Na3Mn2SbS6 (space group C2/m); r²SCAN; density of states effective mass for electrons 2.2 m0; N_C (300 K) 8.4e+19 per cm³; energy of the next same-spin conduction band above the lowest conduction band 2.22 eV; valence-band hole effective mass 1.7 m0; valence band DOS mass 1.9 m0; effective density of states at the valence band edge at 300 K 6.5e+19 per cm³
monoclinic MnSiF6 (space group P21/c, no. 14); r²SCAN+U; density of states effective mass for electrons 0.58 m0; N_C (300 K) 1.1e+19 per cm³; energy of the next same-spin conduction band above the lowest conduction band 0.40 eV; valence-band hole effective mass 17 m0; valence band DOS mass 16 m0; effective density of states at the valence band edge at 300 K 1.6e+21 per cm³
triclinic TiSn2V3(PO4)6 (space group P1, no. 1); r²SCAN+U; density of states effective mass for electrons 6.5 m0; N_C (300 K) 4.1e+20 per cm³; energy of the next same-spin conduction band above the lowest conduction band 0.05 eV; ΔE from CBM to opposite-spin CBM 0.99 eV; valence band DOS mass 15 m0; effective density of states at the valence band edge at 300 K 1.5e+21 per cm³
rhombohedral LiAgSn2Br6 (space group R3, no. 146); r²SCAN+rVV10; density of states effective mass for electrons 4.7 m0; N_C (300 K) 2.6e+20 per cm³; spacing of the two lowest CBs 0.08 eV; valence-band hole effective mass 2.1 m0; valence band DOS mass 2.6 m0; effective density of states at the valence band edge at 300 K 1e+20 per cm³
monoclinic Rb2YNpTe4 (space group P2/m, no. 10); r²SCAN+rVV10; density of states effective mass for electrons 1.2 m0; N_C (300 K) 3.1e+19 per cm³; energy of the next same-spin conduction band above the lowest conduction band 0.00 eV; valence-band hole effective mass 1.3 m0; valence band DOS mass 1.3 m0; effective density of states at the valence band edge at 300 K 3.9e+19 per cm³
monoclinic MgMnGa4Se8 (space group C2, no. 5); r²SCAN+rVV10; density of states effective mass for electrons 0.27 m0; N_C (300 K) 3.6e+18 per cm³; energy of the next same-spin conduction band above the lowest conduction band 0.27 eV; valence-band hole effective mass 2.9 m0; valence band DOS mass 4.4 m0; effective density of states at the valence band edge at 300 K 2.3e+20 per cm³
orthorhombic KGdMnSe3 (space group Cmcm, no. 63); r²SCAN+rVV10; density of states effective mass for electrons 4.6 m0; N_C (300 K) 2.4e+20 per cm³; energy of the next same-spin conduction band above the lowest conduction band 0.01 eV; valence-band hole effective mass 2.4 m0; valence band DOS mass 4.4 m0; effective density of states at the valence band edge at 300 K 2.3e+20 per cm³
Ba5SiSb2 (space group Pnma); r²SCAN+rVV10; density of states effective mass for electrons 1.0 m0; N_C (300 K) 2.5e+19 per cm³; spacing of the two lowest CBs 0.01 eV; valence-band hole effective mass 1.2 m0; valence band DOS mass 1.9 m0; effective density of states at the valence band edge at 300 K 6.4e+19 per cm³
NaPb2SbBr8 (space group P2/m); r²SCAN+rVV10; density of states effective mass for electrons 3.0 m0; N_C (300 K) 1.3e+20 per cm³; spacing of the two lowest CBs 0.00 eV; valence-band hole effective mass 0.83 m0; valence band DOS mass 0.83 m0; effective density of states at the valence band edge at 300 K 1.9e+19 per cm³
rhombohedral Na8CeO6 (space group R-3, no. 148); r²SCAN; density of states effective mass for electrons 49 m0; N_C (300 K) 8.7e+21 per cm³; spacing of the two lowest CBs 0.26 eV; valence-band hole effective mass 9.3 m0; valence band DOS mass 22 m0; effective density of states at the valence band edge at 300 K 2.7e+21 per cm³
orthorhombic SrY2GeN4 (space group Cmcm, no. 63); r²SCAN; density of states effective mass for electrons 0.52 m0; N_C (300 K) 9.5e+18 per cm³; spacing of the two lowest CBs 0.21 eV; valence-band hole effective mass 1.2 m0; valence band DOS mass 1.8 m0; effective density of states at the valence band edge at 300 K 6.2e+19 per cm³
monoclinic K3Mg2PaS6 (space group C2/m, no. 12); r²SCAN; density of states effective mass for electrons 25 m0; N_C (300 K) 3.2e+21 per cm³; spacing of the two lowest CBs 0.18 eV; valence-band hole effective mass 1.7 m0; valence band DOS mass 3.4 m0; effective density of states at the valence band edge at 300 K 1.6e+20 per cm³
monoclinic LiTiP2O7 (space group P21, no. 4); r²SCAN+U; density of states effective mass for electrons 10 m0; N_C (300 K) 8.5e+20 per cm³; energy of the next same-spin conduction band above the lowest conduction band 0.00 eV; ΔE from CBM to opposite-spin CBM 0.65 eV; valence-band hole effective mass 24 m0; valence band DOS mass 12 m0
monoclinic K2Co3ScF12 (space group C2/m, no. 12); r²SCAN+U; density of states effective mass for electrons 12 m0; N_C (300 K) 1e+21 per cm³; energy of the next same-spin conduction band above the lowest conduction band 0.04 eV; valence-band hole effective mass 7.8 m0; valence band DOS mass 11 m0; effective density of states at the valence band edge at 300 K 9e+20 per cm³
tetragonal Ba2AtBrF2 (space group P4mm, no. 99); r²SCAN+rVV10; density of states effective mass for electrons 0.55 m0; N_C (300 K) 1e+19 per cm³; spacing of the two lowest CBs 0.35 eV; valence-band hole effective mass 1.6 m0; valence band DOS mass 4.8 m0; effective density of states at the valence band edge at 300 K 2.6e+20 per cm³
orthorhombic KAgCl2 (space group Cmcm, no. 63); r²SCAN+rVV10; density of states effective mass for electrons 0.43 m0; N_C (300 K) 7.1e+18 per cm³; spacing of the two lowest CBs 2.12 eV; valence-band hole effective mass 1.5 m0; valence band DOS mass 2.0 m0; effective density of states at the valence band edge at 300 K 7.1e+19 per cm³